Calculated properties

[CHGNet 0.3.0 (machine-learned potential)] MgCoO2 [P3m1] (remark: not the ground state; without LO-TO splitting): highest zone-center phonon frequency = 441 cm-1
[PBEsol+D3(BJ)] ordered ZnS0.5Se0.5 [P-4m2]: volume = 20 Å³/atom
[LDA] ordered Si0.5Sn0.5 [P3m1]: elastic constant C44 = 29.90 GPa, Poisson's ratio (Hill average) = 0.257, Vickers hardness (empirical estimate) = 5.623 GPa, longitudinal speed of sound in a polycrystal = 4.986 km/s, transverse speed of sound in a polycrystal = 2.852 km/s, elastic Debye temperature = 316.0 K
[LDA] ordered GeSe0.5Te0.5 [P21/m]: volume = 24 Å³/atom